Computed values

hexagonal CrMo2CN2 in P-6m2, no. 187, (11-20) face, d_slab = 7.0 Å by PET-OMat-S (machine-learned potential) → surface energy per unit area 2.6 J/m²